the reaction ZrCpCl3* → Zr(cyclo[CCHCHCHCH])Cl3* + H* on Si-terminated ZrSi2(021) (axes c < a < b) was studied in rev-vdW-DF2 (remark: this method puts whole depositions too far uphill), where its Δ<sub>r</sub>E for separately adsorbed species equals -0.19 eV. Within r2SCAN, the (B<sub>C</sub> + C<sub>i</sub>) complex in C (#227) (ground-state structure at each charge state q) (remark: the spin is unsure) is found to have a lowest diagonal component of the elastic dipole tensor in its principal axes, for charge state -1 and a Fermi level at the valence band edge (positive if it swells the crystal) of 20.4 eV, an intermediate principal value of the elastic dipole tensor (positive = expansive) for charge state -1, Fermi level at the VBM of 21.1 eV and a largest principal value of the elastic dipole tensor in charge state -1 with the Fermi level at the VBM (positive for lattice expansion) of 65.6 eV. Within r2SCAN on HSE06 geometries, Ir<sub>Al</sub> in alpha-Al<sub>2</sub>O<sub>3</sub> (charge +3, spin 3/2, about C3 symmetry, nucleus: O with 4 Al at 1.84 to 2.03 Å, 3.49 Å from the atom with the most spin, mean of 3 alike) (remark: in a test radical the isotropic part was over 25% off the all-electron value) is found to have a ¹⁷O hyperfine coupling (A<sub>xx</sub> + A<sub>yy</sub> + A<sub>zz</sub>)/3 of -1.86 MHz and a uniaxial hyperfine constant b of the oxygen-17 nucleus (A∥ = a + 2b) of -1.70 MHz. An ordered monolayer of the amine C4H11N (R-NH2 → RNH2*, R = butyl) on pristine Au(111) was studied in optB88-vdW on rev-vdW-DF2 geometries (remark: not checked against measurements; without the herringbone reconstruction; a small difference, which magnifies errors; at one density or more, not every molecule is bonded to the surface), where its ΔE<sub>rxn</sub> per additional molecule for a coverage change from 3.92 to 4.58 nm⁻² (exothermic if negative) equals 0.1 eV and its ΔE<sub>rxn</sub> per additional molecule for a coverage change from 4.58 to 5.49 nm⁻² (exothermic if negative) equals -1.8 eV. The band of the symmetric Ru-Al stretch of Al bonded to three Ru (one mode per cell) at the reacting site after the step AlMe2* → AlMe* + Me* (earlier: AlMe3 monomer dissociates at its bond to Me) on bare Ru(0001) (1.0 nm² cell) was studied in PBEsol (remark: one Me had left the Al atom beforehand, which the equation doesn't show; the product may have lower forms), where its average length of the stretching bonds equals 2.467 Å. Within r2SCAN+rVV10, a single germanium adatom on the silicon (100)-(2×1) surface with one chlorine atom bonded to every dimer atom (remark: not checked against measurements; a lower site may have been missed; the adatom is metastable, as it's lower once it enters or rearranges the surface) is found to have an adatom adsorption energy, E<sub>ads</sub> = E(slab+atom) − E(slab) − E(atom) of -1.721 eV. Interstitial Cl (Cl<sub>i</sub>) diffusion in TiSi<sub>2</sub> (#63) (kick-out of Si by Cl, highest saddle point for 3D diffusion, Cl coordinated by 3 Si and 4 Ti, host Si atoms displaced from their lattice sites) was studied in r2SCAN, where its QTAIM atomic charge q(Cl) equals -0.98 e and its Cl Bader volume equals 16.1 Å3. Within r2SCAN, the (B<sub>Ge</sub> + S<sub>Ge</sub>) complex in diamond-cubic Ge (using measured cell parameters, net charge +1) (remark: such values missed their lab check; one k-point can split like atoms by about 0.3 eV) is found to have an initial-state Ge 2p BE shift vs. the perfect crystal (avg. of 3 atoms, 2.8 Å from defect center) of 0.09 eV, an initial-state Ge 2p BE shift vs. the perfect crystal (avg. of 3 atoms, 3.3 Å from defect center) of 0.89 eV, an initial-state Ge 2p BE shift vs. the perfect crystal (avg. of 5 atoms, 4.0 Å from defect center) of 0.19 eV, an initial-state Ge 2p BE shift vs. the perfect crystal (avg. of 5 atoms, 4.2 Å from defect center) of 0.27 eV and an initial-state Ge 2p BE shift vs. the perfect crystal (avg. of 3 atoms, 4.9 Å from defect center) of 0.12 eV. An O atom (bonded to 3 In; 3.10 Å from the defect) at an O vacancy holding one H (charge -1; as H on metal; the missing O was bonded to 2 In and 1 Ga; nearest metals Ga at 1.9 Å, In at 2.2 Å, In at 2.3 Å, In at 3.0 Å and In at 3.6 Å) in amorphous indium-gallium oxide (2:1 In:Ga) was studied in r2SCAN (remark: such values missed their lab check; a learned potential made the glass; it may ionize in a larger cell; metals trap two of the electrons, and in HSE06 such forms are almost never as stable as charge +1; includes a lasting rearrangement of the glass), where its C_Q(¹⁷O) equals 6.18 MHz and its asymmetry parameter of the nuclear quadrupole interaction equals 0.43. Within r2SCAN+rVV10//rev-vdW-DF2, Hacac(ads) → acac(ads) + H(ads) on CoSi<sub>2</sub>(110) with mixed Co/Si termination (Hacac: acetylacetone (enol), acac: acetylacetonate) (remark: not checked against measurements) is found to have a Δ<sub>r</sub>E for separately adsorbed species of -0.54 eV. the splitting of adsorbed RuF₅ into adsorbed RuF₄ and one fluorine adatom on Al-terminated RuAl(100) with aluminum predeposited at an areal density of 14.9 atoms/nm² (supercell area of 1.07 nm²) was studied in rev-vdW-DF2 (remark: this method missed its lab check on clean surfaces' barriers; the surface itself rearranges; the layer is metastable; further bonds break past the saddle), where its apparent activation energy relative to the gas-phase reactant equals -7.38 eV and its difference in gas-referenced transition-state energy between the covered and clean surfaces (covered − clean) equals 0.89 eV. Within r2SCAN-D4//ωB97X-D3(BJ), the exchange reaction RuHCl<sub>3</sub>(g) + BH<sub>3</sub>(g) → RuH<sub>2</sub>Cl<sub>2</sub>(g) + BH<sub>2</sub>Cl(g) (remark: not checked against measurements; a ground state's spin is unsure; one step's saddle wasn't found in DFT) is found to have a relative enthalpy of the triplet transition state for step 2 of 2 at 298 K (separated reactants = 0) of -112.5 kJ mol⁻¹.